First-principles data

Ti₂WZr₂C₅ (R3m), neutral missing C atom (next to 3 Ti and 3 Zr), cell size N_atoms = 40 by r²SCAN -> mean outward displacement of first-shell atoms from the defect site 0.078 Å, maximum host-atom displacement 0.109 Å